Calculated properties

Q: What does scalar-relativistic Hartree-Fock give for an isolated neutral Te–Pb atom pair (lowest electronic state found, relative to the separated-atom limit) (remark: not checked against measurements)?
A: The interaction energy at a separation of 0.4 Å is 9121.9 eV, the interaction energy at a separation of 0.45 Å is 6419.3 eV, the interaction energy at a separation of 0.5 Å is 4679.9 eV, the interaction energy at a separation of 0.6 Å is 2650.3 eV, the interaction energy at a separation of 0.7 Å is 1551.6 eV and the interaction energy at a separation of 0.8 Å is 948.5 eV.